First-principles data

## alpha-quartz SiO2 (P3221), B on Si's site next to N on O's site, charge +1, spin 1/2, about C1 symmetry, nucleus: B with 2 O at 1.32 to 1.33 Å and 1 N at 1.54 Å, part of the defect, 1.54 Å from the atom with the most spin
DD-PBE0 on HSE06 geometries results
isotropic ¹¹B hyperfine coupling constant: -24.0 MHz
b(¹¹B) (A∥ = a + 2b): 2.80 MHz
nuclear quadrupole coupling constant of ¹¹B: 3.65 MHz
net spin within the atom's Voronoi cell: -0.007 electrons

## the gas-phase dissociative ionization e⁻ + PdO(OH) → Pd(OH) + O⁺ + 2 e⁻
r2SCAN-D4//ωB97X-D3(BJ) results
remark: not checked against measurements
thermochemical threshold Eth(0 K): 17.18 eV

## transformation of H2O plus SiH2(OH)(AsH2) into SiH2(OH)2 plus AsH3 under aqueous conditions, 1 mol dm⁻³ in pure water, undissociated forms, no explicit solvent
ωB97M-V/SMD//B3LYP-D4 results
remark: checked against only a few measurements
ΔG of reaction (25 °C): -82.7 kJ/mol
electronic energy of reaction: -66.4 kJ/mol

## bare Ru(0001), C atom (bonded to 2 H and 2 C; one of 2 alike) of intact adsorbed Ru(EtCp)2, coverage 0.99 per nm²
RPBE ΔSCF on r2SCAN+rVV10 geometries results
remark: not checked against measurements; at best metastable, as a reacted form is lower
core-level C 1s binding-energy shift (relative to C bonded to 2 H and 2 C in gaseous Ru(EtCp)2, after adding the adsorbate-free surface's work function): -0.42 eV

## alpha-aluminium oxide, S substitutional on O, spin magnetic moments of 1 and 0 μB in charge states +3 and +2, respectively, metastable in charge state +2
r2SCAN results
remark: it has rearranged away from the named sites; one charge is never the lowest (negative U); this method missed its lab check
ε(3+/2+) − Ev: 1.03 eV
Ec − ε(3+/2+): 6.12 eV

## the gas-phase protolysis SiCl4 + HI → SiCl3I + HCl
ωB97X-D3(BJ) results
S(products) − S(reactants) at 298 K and 1 bar: 11.5 J/(mol K)
ΣZPE(products) − ΣZPE(reactants): 1.5 kJ/mol

## TiI adsorbed on Si-terminated C54-TiSi2(111)
rev-vdW-DF2 results
net Bader charge of the adsorbate: 0.69 e
adsorption-induced work function shift Δφ for a surface area of 1.36 nm² per adsorbate: 0.32 eV
highest-frequency harmonic mode of the adsorbate: 309 cm⁻¹

## Mo2N (I41/amd), free-standing 0.46 nm diameter [100] nanowire, 6 atoms per repeat, as Mo4N2
PBEsol on rescaled r2SCAN geometries results
remark: not checked against measurements; run without spin, though it may be magnetic
formation energy per atom relative to the parent bulk crystal at 0 K: 1.639 eV/atom
excess energy normalized by the nominal surface area at 0 K: 2.58 J/m²

## cubic yttrium(III) oxide, pair made of a Zr substitutional on Y and an Al substitutional on Y, charge -1, C1 symmetry, local vibrational mode: the only one found about its light atoms, mainly a stretch of O-Al
r2SCAN results
remark: its lab check passed, but had no case like this; the structure may be metastable in r2SCAN
Δω_harm (¹⁶O → ¹⁸O at an O site 1.82 Å from the defect Al): -15.7 cm⁻¹

## non-crystalline In-Ga oxide of metal composition In:Ga = 1:2, In atom (with a share of the trapped electrons; neighbours O at 2.14, 2.18, 2.19, 2.22 and 2.38 Å; nearest metal Ga at 2.68 Å; 1.9 Å from the defect) at an O vacancy (charge 0; the missing O was bonded to 2 In and 2 Ga; nearest metals Ga at 1.5 Å, In at 1.9 Å, In at 2.3 Å, Ga at 2.5 Å and Ga at 3.4 Å)
r2SCAN results
remark: such values missed their lab check, which had only other elements; a learned potential made the glass
¹¹⁵In quadrupolar coupling constant C_Q: -262 MHz
electric field gradient asymmetry parameter: 0.50

## wurtzite aluminium nitride, Zn substitutional on Al, spin magnetic moments of 2 and 1 μB in charge states +1 and 0, respectively
DD-r2SCAN results
remark: such barriers missed their lab check, and real ones can be far lower
classical hole capture barrier at charge 0 from the configuration coordinate diagram: 0.00 eV
hole capture barrier from Marcus theory (initial charge state 0): 0.00 eV

## one adsorbed Al atom at an A-type step (square microfacet) of Al(111) with an alternating Al–Co step edge
PBEsol results
remark: the same calculation in r2SCAN+rVV10 missed its lab check on metal adatoms; the adatom is metastable, as it's lower once it enters or rearranges the surface; the clean slab's structure differs between functionals; the added element's arrangement is assumed
adatom adsorption energy at the lower step edge, referenced to the isolated atom (negative if bound): -3.416 eV

## an adlayer of atomic P on Si-terminated PtSi(011) (axes b < a < c), 1.58 nm² cell
rev-vdW-DF2 results
electron work function at a surface coverage of 7.6 nm⁻²: 5.05 eV
average net Bader charge on each adsorbate at 7.6 nm^-2: -0.21 e
electron work function at a surface coverage of 10.1 nm⁻²: 5.12 eV
average net Bader charge on each adsorbate at 10.1 nm^-2: -0.19 e

## SiMe3(NMe2) adsorbed on fluorinated wurtzite ZnO(10-10), with 11.9 F per nm², non-dissociative adsorption, θ = 0.75 nm⁻²
RPBE-D3//r2SCAN+rVV10 results
remark: not checked against measurements; the surface is metastable, as it has a lower form; a bond of the surface opens
adsorption energy, defined as E(adsorbate/surface) − E(surface) − E(free adsorbate): -1.48 eV

## amorphous oxide with a metal composition of In:Ga:Zn = 3:1:2, Zn atom (bonded to 3 O and 1 H; to 4 O without the defect; 1.67 Å from the defect) at interstitial H (charge -1; as H on metal; nearest metals Zn at 1.6 Å, Zn at 1.7 Å, Ga at 3.1 Å, In at 3.3 Å and In at 3.3 Å)
LAK on r2SCAN geometries results
remark: such values missed their lab check; a learned potential made the glass; usually not the lowest form at this charge
electric quadrupole interaction constant C_Q(⁶⁷Zn): -17.5 MHz

## a free-standing (001) film of 6 cation layers cut from polar orthorhombic (Pca21) Hf0.5Zr0.5O2, polar axis c, Hf and Zr in alternate planes, with 2 NH3 taken up on each face per 26 Å² cell, faces named by its polarization as cut
PBEsol on r2SCAN+rVV10 geometries results
remark: not checked against measurements
relative energy of the parent bulk polymorph, referenced to bulk monoclinic P21/c: 55.8 meV per cation

## Ru-Al compound Ru2Al3 (I4/mmm, No. 139), grain-boundary-free, perfectly rough surfaces (p = 0), orientationally averaged
RPBE + a Boltzmann size-effect model results
remark: not checked against measurements; its bulk resistivity comes from a calculation that missed its lab check
ρ(295 K) of a square wire, w = h = 5 nm: 56.2 μΩ·cm
ρ(295 K) of a square wire, w = h = 10 nm: 35.0 μΩ·cm
ρ(295 K) of a square wire, w = h = 20 nm: 24.1 μΩ·cm
ρ(295 K) of a square wire, w = h = 50 nm: 17.4 μΩ·cm

## bare a-InGaZnO4, Cl atom (in Cl5Si2; bonded to Si; one of 4 alike) of reacted Si2Cl6 (split into Cl5Si2 (on O and Zn) and Cl (on Ga)), surface coverage 0.86 nm⁻²
r2SCAN+rVV10 results
remark: one small patch, and a learned potential made the glass; other products may be lower
d(Cl–Si): 2.06 Å
height h above the top non-H atom of the adsorbate-free slab: 0.7 Å

## o-Hf0.5Zr0.5O2 layer with TiN(111) contacts on both sides and a surplus of 5.6 O atoms per nm², N atom (bonded to 4 Ti at 1.85 to 2.43 Å; 2.2 Å from the defect's centre; 0.4 Å into the electrode from the electrode's outer plane that the polarization points towards) at interstitial O (2.6 Å into the electrode from the electrode's outer plane that the polarization points towards) in a stack
r2SCAN ΔSCF results
remark: atoms' shifts narrowly missed their lab check; one small model of the interface; the oxide has a head-to-head domain wall
N 1s XPS peak position in binding energy (EF = 0, calibrated to one measured peak): 396.22 eV
ΔBE of N 1s (reference: mean line inside the electrode, defect absent): -0.76 eV

## clean Si(100)-p(2×2) with buckled dimers, surface Si atom (bonded to 3 Si, and to Al of the adsorbate; 0.3 Å below the adsorbate-free surface's top heavy atom) beside reacted AlMeCl2 (split into AlCl2 (on Si) and CH3 (on Si)), surface coverage 0.85 nm⁻²
r2SCAN on r2SCAN+rVV10 geometries results
remark: other products may be lower
ground-state q_Bader(Si): -0.52 e
QTAIM charge of Si in the presence of the core hole, including the hole's charge: -1.58 e

## reaction Rh(C2H4)2Cp(g) + 10 O2(g) → Rh(s) + 9 CO2(g) + 9/2 H2(g) + 2 H2O(g)
ωB97M(2) with measured sublimation enthalpies results
remark: the same calculation in ωB97M-V missed its lab check
heat of reaction at 298 K (ΔH): -43.03 eV

## amorphous In-Zn oxide (In:Zn = 1:1), O vacancy (charge +1; the missing O was bonded to 2 In and 1 Zn; nearest metals In at 2.0 Å, Zn at 2.1 Å, In at 2.3 Å, In at 3.1 Å and Zn at 3.8 Å)
HSE06 on r2SCAN geometries results
remark: not checked against measurements; a learned potential made the glass; it may ionize in a larger cell; this form is never the stable one in HSE06
root-mean-square width of the entire electron spin resonance spectrum arising from indium, gallium and hydrogen hyperfine interactions: 549.4 mT
standard deviation of the full EPR spectrum due to In, Ga and H hyperfine splittings excluding the largest-contributing nucleus: 15.0 mT
unpaired-spin participation ratio relative to the cell size (about 160 atoms): 0.030

## SiO2 on a Si(110) substrate, Si dangling bond (backed by three Si, a centre of the Pb family) near the interface, 0.9 Å into the Si from interface 1, total charge 0, reaction: Si• + HCl → Si-Cl + H
LC-ωPBE + transition-state theory with a kT/h prefactor results
remark: one path at one site in one model; the released atom ends up bonded, not free; not checked against measurements
log10 of the ZPE-corrected forward rate constant in s⁻¹ at 125 °C: 10.1
log10 of the ZPE-corrected forward rate constant in s⁻¹ at 400 °C: 11.5
log10 of the backward rate constant in s⁻¹, including ZPE correction, at 125 °C: -3.2
log10 of the backward rate constant in s⁻¹, including ZPE correction, at 400 °C: 3.6

## a-Ta2O5 (4.7 OH/nm²) after the reaction O-H* + Ru(EtCp)2 → O-Ru(EtCp)* + EtCpH, reaction Ru(EtCp)* + H2 → RuH* + EtCpH, supercell area of 1.27 nm²
ωB97M-V//r2SCAN+rVV10 results
remark: not checked against measurements; a lower path may exist; one patch of a glass that a learned potential made; the adsorbed molecule has a nearly broken bond; the saddle covers only part of the step; the slab has a lower form
energy barrier with respect to the adsorbed state: 1.59 eV

## the transition state of the gas-phase oxidative addition RhCl(CO)2 + HI → RhHClI(CO)2, singlet path
ωB97X-D3(BJ) results
breaking I–H bond length: 1.66 Å
Mayer bond index of the breaking I···H bond: 0.83
forming Rh–I bond length: 2.71 Å
Rh–I Mayer bond order (forming bond): 0.50
forming Rh–H bond length: 2.13 Å
Rh–H Mayer bond order (forming bond): 0.14

## reconstructed, F-bearing fluorinated monoclinic ZrO2(-111) after substitution of F for O (3.0 O sites per nm², 2 F per site), reaction O(surface) + 2 HF(g) → 2 F(surface) + H2O(g), cell area 1.33 nm²
HSE06//r2SCAN+rVV10 results
remark: not checked against measurements; a rebuilt layer, which a real surface needn't reach
mean energy of reaction for building up this coverage from zero: -1.13 eV
incremental reaction energy, averaged from 2.3 per nm² up to this coverage: -0.76 eV

## polar orthorhombic (Pca21) HfO2, (111) film, -1% epitaxial strain
HSE06 on r2SCAN+rVV10 geometries results
remark: not checked against measurements
calculated energy gap: 6.16 eV

## gas-phase dissociative ionization e⁻ + Pt(CO)2(SMe2) → Pt(CO)(SMe2) + CO⁺ + 2 e⁻
r2SCAN-D4//ωB97X-D3(BJ) results
remark: not checked against measurements
thermochemical threshold Eth(0 K): 15.00 eV

## CH3C(CH2)(CH3)N(ads) on Mo(110)
RPBE//rev-vdW-DF2 results
remark: the same calculation in rev-vdW-DF2 missed its lab check
formation energy E_f with respect to gaseous CH4, NH3 and H2: 3.08 eV

## reaction Si2H6* → SiH3SiH2* + H* on Si-terminated tetragonal MoSi2(112) precovered with 4.0 N(CH3)2 per nm², A = 1.24 nm²
harmonic transition-state theory on RPBE//rev-vdW-DF2 results
remark: the barrier may be too high, as the path starts above the reactants' lowest state; the saddle is mainly another motion than the bond's breaking; the reactant is unbound in this method, so this means little
decadic logarithm of the forward rate coefficient in s⁻¹ at 200 °C: -10.6
decadic logarithm of the forward rate coefficient in s⁻¹ at 300 °C: -6.9
decadic logarithm of the forward rate coefficient in s⁻¹ at 400 °C: -4.3

## gas-phase reaction Si(CH3)3(N(CH3)2) + Si(NH2)4 → Si(CH3)3(NH2) + Si(NH2)3(N(CH3)2), second reactant: a molecular model of an amino group; surface modeled: silicon nitride
PBE0-D3(BJ)//ωB97X-D3(BJ) results
remark: not checked against measurements
H(products) − H(reactants) at 298 K: 2.2 kJ/mol

## transition state of the gas-phase reaction Hf(MeCp)2(CH3)2 + SiH3OH → Hf(OSiH3)(MeCp)2(CH3) + CH4, singlet path; second reactant: a molecular model of a lone silanol, in its smallest model; surface modeled: silica
ωB97X-D3(BJ) results
forming H–C bond length: 1.58 Å
H–C Mayer bond order (forming bond): 0.25